Computed values

According to r²SCAN+rVV10, a Cl atom (bonded to 3 Ru of the surface) of the adsorbed product of the step MoCl5 → MoCl4* + Cl* on clean Ru(0001) surface (adsorbed at a surface density of 0.99 × 10¹⁴ per cm²) (remark: the product may have lower forms) has a d_min(Cl_ads–Ru_surf) of 2.45 angstrom, a maximum bond length r_max(Cl–Ru_surf) of 2.54 angstrom and a vertical position with respect to the top non-H surface atom prior to adsorption of 1.9 angstrom.